Simulation summary

Formula & Method & Remark & Energy relative to the Pca21 structure [meV/atom] \\
\hline
cubic HfO2 & DFT-PBEsol & doubtful: it includes the strain energy of another functional's geometry & 52.06 \\